First-principles data

orthorhombic HfO2 [Pca21], vacancy–carbon complex (Va_O–C_O), charge -1, spin 1/2, on the O site with 3 Hf at a mean 2.10 Å and the O site with 4 Hf at a mean 2.18 Å, about C1 symmetry, nucleus: Hf with 6 O at 2.09 to 2.29 Å and 1 C at 2.13 Å, 6.33 Å from the atom with the most spin; PBEsol on HSE06 geometries (remark: hardly checked against measurements for such a metal; this charge is never the stable one; the electron may be partly the host's own; the orbital term is left out, and may be large; the isotropic part lacks core polarization); isotropic ¹⁷⁷Hf hyperfine coupling a 44.4 MHz; axial ¹⁷⁷Hf hyperfine coupling b (A∥ = a + 2b) 1.52 MHz
dipolar dissociation (DD) channel e⁻ + SbH2(NH2) → H⁻ + [SbH(NH2)]⁺ + e⁻ (gas phase); r2SCAN-D4//ωB97X-D3(BJ) (remark: not checked against measurements); thermochemical threshold energy at 0 K 9.25 eV
the reaction SiH3N(C(CH3)(NCH(CH3)2))(CH(CH3)2)* → iPr-amd* + SiH3* on Si-terminated NiSi2(111), iPr-amd: N,N'-diisopropylacetamidinate; optB88-vdW//rev-vdW-DF2 (remark: the same calculation in rev-vdW-DF2 missed its lab check); activation barrier from the adsorbed reactant 0.41 eV; energy of the transition state relative to the gas-phase reactant -0.44 eV
amorphous GaZnO_x (Ga/Zn = 1/5), Ga atom (bonded to 4 O at 1.79 to 1.94 Å) (the lower in coupling of 2 such), defect-free, melt-quenched sample 2; r2SCAN with semicore states (remark: such values missed their lab check; a learned potential made the glass); quadrupole coupling C_Q of ⁷¹Ga -25.1 MHz
dipolar dissociation (DD) channel e⁻ + MoOS → S⁻ + [MoO]⁺ + e⁻ (gas phase); ωB97M-V//ωB97X-D3(BJ) (remark: not checked against measurements; a ground state's spin is unsure); thermochemical threshold energy at 0 K 10.05 eV
amorphous In-Ga-Zn oxide (In:Ga:Zn = 4:1:1), O atom (bonded to 2 In and 1 Zn; 3.11 Å from the defect) at an O vacancy (charge +2; the missing O was bonded to 2 In and 2 Zn; nearest metals In at 2.0 Å, Zn at 2.4 Å, In at 2.7 Å, Zn at 2.8 Å and In at 3.4 Å); LAK on r2SCAN geometries (remark: such values missed their lab check; a learned potential made the glass; includes a lasting rearrangement of the glass); quadrupole coupling C_Q of ¹⁷O 6.39 MHz
Ge(111), with one H on each top Ge atom, etch step (*Ge)3GeH + H2O(g) + NH3(g) → (*Ge)3Ge(OH) + H2(g) + NH3(g) (H2O replacing H, with NH3 as the proton's relay), 1.25 nm² cell; RPBE//r2SCAN+rVV10 (remark: not checked against measurements); co-adsorption energy of both molecules before reaction (negative if bound) 0.00 eV; reaction energy (from the separated reactants to the separated products) 0.12 eV; reaction energy (from the separated reactants to the adsorbed products, before desorption) 0.10 eV; desorption energy of both gaseous products 0.02 eV
non-crystalline Si3N4 with 4.3 surface NH2 and 4.3 surface NH per square nanometer, reaction N-H* + RuCp2 → N-Ru(C5H5)* + CpH (RuCp2 = bis(cyclopentadienyl)ruthenium) at a full inhibitor layer of butanal (bound by butanal → C4H8O*; 0.9 per nm²), 1.16 nm² of surface per supercell; r2SCAN+rVV10 (remark: one patch of a glass that a learned potential made; the slab has a lower form); Bader charge of the reacting N atom at the transition state -1.64 e; Bader charge of the reacting H atom at the transition state 0.29 e; Bader charge of the reacting Ru atom at the transition state 0.80 e; Bader charge of the reacting C atom at the transition state -0.15 e
gas-phase reaction Pt(CH2CHCH2)2 → PtH(CH2CHCH2) + CH2CCH2; ωB97M-V//PBE0-D3(BJ) (remark: not checked against measurements); reaction enthalpy at 298 K 267.3 kJ/mol
strontium-doped HfO2 in the polar Pca2_1 phase, Sr on 3.12% of cation sites with compensating V_O on 1.56% of O sites, (001) thin film, in-plane biaxial strain -2%, one Hf31SrO63 quasirandom supercell, homogeneous ferroelectric switching with the path passing through the tetragonal polymorph; HSE06 on r2SCAN+rVV10 geometries (remark: the tetragonal structure is distorted); calculated band gap (at the transition state) 5.82 eV
amorphous GaZnO_x (Ga/Zn = 5/1), Ga atom (bonded to 5 O; 2.91 Å from the defect) at interstitial H (charge -1; as H on metal; nearest metals Ga at 1.6 Å, Ga at 2.4 Å, Ga at 2.9 Å, Ga at 3.0 Å and Zn at 3.1 Å); LAK on r2SCAN geometries (remark: such values missed their lab check; a learned potential made the glass; usually not the lowest form at this charge; the sign means little, as η is near 1); quadrupole coupling C_Q of ⁷¹Ga 11.0 MHz
2H-WS2 [P63/mmc], ruthenium incorporated on the tungsten sublattice; DD-RSH-CAM (remark: less sure for a partly filled d or f shell); transition level above valence band (+1/0) 0.35 eV; transition level below conduction band (+1/0) 1.26 eV